A C atom (in C5H5O3Ru; bonded to H, 2 C and Ru; one of 3 alike) of the adsorbed product of the step O-Ru(C5H5)* + O3 → O-Ru(C5H5O3)* (earlier: RuCp2 binds at O-H and loses Cp as CpH) on SiO2(101) (α-cristobalite, single SiOH: 4.9 nm⁻²) (coverage 0.61 × 10¹⁴ cm⁻²) was studied in HSE06 ΔSCF on r2SCAN+rVV10 geometries (remark: its lab check passed, but had no case like this; the product may have lower forms), where its core-level C 1s binding energy (from the vacuum level of the adsorbate-free surface, calibrated to one measured line) equals 290.40 eV.
A C atom (in C2H5; bonded to 3 H and C, and to Co of the surface) of the adsorbed product of the step ZnEt* → Zn* + Et* (earlier: ZnEt2 dissociates at its bond to Et) on bare Co(0001) (coverage 1.19 per nm²) was studied in r2SCAN ΔSCF on r2SCAN+rVV10 geometries (remark: its lab check passed, but had no case like this; the product may have lower forms), where its core-level C 1s binding energy (from the Fermi level, calibrated to one measured line) equals 284.80 eV.
Within r2SCAN ΔSCF on r2SCAN+rVV10 geometries, a C atom (bonded to 2 C and F; one of 2 alike) of intact adsorbed hexafluorobutadiene on pristine monoclinic HfO2(-111) (coverage 0.76 × 10¹⁴ cm⁻²) (remark: its lab check passed, but had no case like this; at best metastable, as a reacted form is lower) is found to have a core-level C 1s binding energy (from the vacuum level of the adsorbate-free surface, calibrated to one measured line) of 292.30 eV.
A C atom (bonded to 3 H and Al) of intact adsorbed AlMe2(OiPr) on bare W(110) surface (coverage 0.88 × 10¹⁴ cm⁻²) was studied in r2SCAN ΔSCF on r2SCAN+rVV10 geometries (remark: its lab check passed, but had no case like this; at best metastable, as a reacted form is lower), where its core-level C 1s binding energy (from the Fermi level, calibrated to one measured line) equals 283.35 eV.
Within HSE06 ΔSCF on r2SCAN+rVV10 geometries, a C atom (in C5H5Mg; bonded to H, 2 C and Mg; one of 5 alike) of the adsorbed product of the step O-H* + MgCp2 → O-Mg(C5H5)* + CpH on hydroxylated (010) surface of β-Ga2O3 with OH densities of 5.8 nm⁻² (terminal) and 5.8 nm⁻² (bridging) (coverage 0.73 × 10¹⁴ cm⁻²) (remark: its lab check passed, but had no case like this; the product may have lower forms) is found to have a core-level C 1s binding energy (from the vacuum level of the adsorbate-free surface, calibrated to one measured line) of 288.89 eV.
A C atom (in a molecule with no bond to the surface; bonded to 3 H and N; one of 4 alike) of intact adsorbed Hf(NEtMe)4 on hydroxylated α-Al2O3(0001) surface with 15.3 bridging OH groups per nm² (coverage 0.73 × 10¹⁴ cm⁻²) was studied in PBEsol ΔSCF on r2SCAN+rVV10 geometries (remark: its lab check passed, but had no case like this), where its core-level C 1s binding energy (from the vacuum level of the adsorbate-free surface, calibrated to one measured line) equals 289.94 eV.
Within RPBE ΔSCF on r2SCAN+rVV10 geometries, a C atom (in C7H9Ru; bonded to 2 H and 2 C) of the adsorbed product of the step Ru(EtCp)2 → Ru(EtCp)* + EtCp* on bare Ir(111) surface (coverage 0.98 × 10¹⁴ cm⁻²) (remark: its lab check passed, but had no case like this; the product may have lower forms) is found to have a core-level C 1s binding energy (from the Fermi level, calibrated to one measured line) of 284.82 eV.
A C atom (in C2H6Al; bonded to 3 H and Al; C-Al 1.95 Å) of the adsorbed product of the step O-H* + AlMe3 → O-AlMe2* + CH4 on fully oxygen-covered TiN(111), with the O adatoms extending the N sublattice and a third of them carrying H (coverage 1.08 × 10¹⁴ cm⁻²) was studied in PBEsol ΔSCF on r2SCAN+rVV10 geometries (remark: its lab check passed, but had no case like this; an idealized termination; the product may have lower forms; the hole is probably overscreened in this small cell), where its core-level C 1s binding energy (from the Fermi level, calibrated to one measured line) equals 283.44 eV.
A C atom (bonded to 2 O and C, and to O of the surface) of intact adsorbed CF3COOH on pristine monoclinic ZrO2(-111) (coverage 0.75 × 10¹⁴ cm⁻²) was studied in PBEsol ΔSCF on r2SCAN+rVV10 geometries (remark: its lab check passed, but had no case like this; at best metastable, as a reacted form is lower; a bond of the surface opens), where its core-level C 1s binding energy (from the vacuum level of the adsorbate-free surface, calibrated to one measured line) equals 294.52 eV.
Within PBEsol ΔSCF on r2SCAN+rVV10 geometries, a C atom (bonded to 3 H and C) of intact adsorbed EtSH on clean Si0.5Ge0.5(100)-p(2×2) with buckled dimers (coverage 0.82 × 10¹⁴ cm⁻²) (remark: its lab check passed, but had no case like this; one random arrangement of the alloy) is found to have a core-level C 1s binding energy (from the vacuum level of the adsorbate-free surface, calibrated to one measured line) of 290.31 eV.
A C atom (in C2H5Zn; bonded to 3 H and C) of the adsorbed product of the step ZnEt2 → ZnEt* + Et* on bare Cu(110) surface (coverage 0.93 × 10¹⁴ cm⁻²) was studied in r2SCAN ΔSCF on r2SCAN+rVV10 geometries (remark: its lab check passed, but had no case like this; the product may have lower forms), where its core-level C 1s binding energy (from the Fermi level, calibrated to one measured line) equals 284.25 eV.
A C atom (in C9H21O3Ti; bonded to H, O and 2 C; C-O 1.42 Å, C-C 1.52 Å) of the adsorbed product of the step Ti(OiPr)4 → Ti(OiPr)3* + OiPr* on clean wurtzite ZnO(10-10) (coverage 0.75 × 10¹⁴ cm⁻²) was studied in PBEsol ΔSCF on r2SCAN+rVV10 geometries (remark: its lab check passed, but had no case like this; the product may have lower forms), where its core-level C 1s binding energy (from the vacuum level of the adsorbate-free surface, calibrated to one measured line) equals 292.35 eV.